cubic Y3SnN (yttrium tin nitride) in Pm-3m
functional: DFT-r2SCAN
G_VRH: 65.07 GPa
E_VRH: 159.2 GPa
elastic stiffness coefficient c11: 186.7 GPa
elastic stiffness coefficient c12: 50.23 GPa
elastic stiffness coefficient c44: 63.04 GPa
VRH Poisson's ratio: 0.223

orthorhombic intermetallic YPd in Cmcm, with the lattice vectors of YCu
functional: MACE-MPA-0 (machine-learned potential)
G_VRH: 29.90 GPa
E_VRH: 81.15 GPa
VRH Poisson's ratio: 0.357
longitudinal sound speed in the polycrystalline material: 4.261 km s⁻¹
speed of sound (shear waves, polycrystal): 2.010 km s⁻¹
θD^el: 240.7 K

tetragonal LiBa2RuO6 (lithium barium ruthenium oxide) in I4/mmm, with the lattice vectors of LiSr2RuO6
functional: SevenNet-0 (machine-learned potential)
G_VRH: 53.81 GPa
E_VRH: 144.9 GPa
VRH Poisson's ratio: 0.347
longitudinal sound speed in the polycrystalline material: 5.946 km s⁻¹
speed of sound (shear waves, polycrystal): 2.881 km s⁻¹
θD^el: 418.1 K

Mg6OsS6O2 in I4/mmm
functional: PET-OMat-S (machine-learned potential)
G_VRH: 44.64 GPa
E_VRH: 111.1 GPa
elastic stiffness coefficient c11: 130.3 GPa
elastic stiffness coefficient c12: 41.13 GPa
elastic stiffness coefficient c13: 32.25 GPa
elastic stiffness coefficient c33: 184.4 GPa

tetragonal intermetallic CdIrLi2 in I4/mmm
functional: PET-OMat-S (machine-learned potential)
G_VRH: 32.49 GPa
E_VRH: 84.92 GPa
elastic stiffness coefficient c11: 123.5 GPa
elastic stiffness coefficient c12: 92.68 GPa
elastic stiffness coefficient c13: 59.34 GPa
elastic stiffness coefficient c33: 65.64 GPa

beta-cristobalite-type GeO2 in I-42d
functional: GAM
G_VRH: 20.49 GPa
E_VRH: 50.37 GPa
elastic stiffness coefficient c11: 65.10 GPa
elastic stiffness coefficient c12: -3.54 GPa
elastic stiffness coefficient c13: 26.47 GPa
experiment: GeO2 (amorphous, vitreous): Young's modulus = 45 GPa (77 K); GeO2 (rutile structure, P42/mnm): shear modulus = 150.8 GPa (298 K, isotropic average)

CsZnCoH6 in P312
functional: DFT-PBEsol
G_VRH: 16.10 GPa
E_VRH: 42.49 GPa
elastic stiffness coefficient c11: 81.16 GPa
elastic stiffness coefficient c12: 33.38 GPa
elastic stiffness coefficient c13: 15.35 GPa

cubic intermetallic Ti15Ru in Pm-3m
functional: PET-OMat-S (machine-learned potential)
G_VRH: 31.17 GPa
E_VRH: 84.79 GPa
elastic stiffness coefficient c11: 131.5 GPa
elastic stiffness coefficient c12: 85.85 GPa
elastic stiffness coefficient c44: 38.42 GPa
VRH Poisson's ratio: 0.360